crystal, space group, case, method, remark, result
monoclinic hafnium oxide, #14, "Ca–vacancy complex (Ca(Hf)–v(O)), 3-coordinate O site, mean O–Hf bond length 2.08 Å, spin-only moments 1 μB (charge -1) and 0 μB (charge -2), charge -2 in a higher-lying local minimum", DFT (r2SCAN), the host also self-traps holes; such energies were too low in their lab check, vertical photoluminescence energy for hole capture at charge -2 3.35 eV
α-quartz germanium dioxide, -, "Al–vacancy complex (Al(Ge)–v(O)), charge 0, spin 1/2, about C1 symmetry, nucleus: O with 2 Ge at 1.74 to 1.78 Å, 1.78 Å from the atom with the most spin", hybrid DFT (HSE06), "the sign means little, as η is near 1", ¹⁷O quadrupolar coupling constant CQ -6.69 MHz; EFG asymmetry (Vxx − Vyy)/Vzz 0.90